amorphous Ta3N5 network, reaction Ta-N + HF → Ta-F + H-N of one molecule with one Ta-N bond, after reaction at one 2.08 Å bond chosen for a low-lying TS, a site with 6 N neighbors on the attacked Ta and 3 Ta on the leaving N, at 90° and 100° to the bond by r2SCAN+rVV10 (remark: a learned potential made the glass; the molecule falls apart with no barrier; the attacked bond doesn't fully break) -> distance of the departing nitrogen atom from the attacked tantalum atom 2.25 Å, internuclear distance r between the attacked tantalum and the fluorine of the attacking molecule 1.96 Å, d(F_molecule–H_transferred) 2.15 Å, distance between the leaving N and the transferred H 1.03 Å